Task: estimate the PBEsol result for hexagonal La2O3(001) [#164] (12.1 Å film).
Answer: average nearest-neighbor distance ⟨d_NN⟩ 2.413 Å, slab thickness between the outermost nuclei 10.22 Å and minimum atomic pair distance r_min 2.336 Å

Task: estimate the PET-MAD-S 1.6 (machine-learned potential) result for AlBN2 [#187] (remark: doubtful: it includes the strain energy of another functional's geometry).
Answer: formation energy referenced to the P-6m2 phases of BN and AlN 721.4 meV per atom